First-principles data

YCo2B6 in #71 by r2SCAN => average volume per atom 9 A^3/atom
Rb2BaUTe4 in P2/m by r²SCAN+rVV10 => average volume per atom 42 A^3/atom
KCaAlF6 in #74 by r2SCAN => average volume per atom 14 A^3/atom
RbCuHfTeS2 in #63 by r²SCAN+rVV10 => average volume per atom 26 A^3/atom
Cu5PS4Cl2 in #38 by r2SCAN => average volume per atom 17 A^3/atom
Rb2NpO4 in #139 by r²SCAN+U => average volume per atom 19 A^3/atom
Na3AlB4O9 in #11 by r2SCAN => average volume per atom 10 A^3/atom
Sb3O7 in #74 by r2SCAN => average volume per atom 14 A^3/atom